TlRb2PO4 (I-42m) by DFT-r2SCAN → mean electron mass 1.88 m_e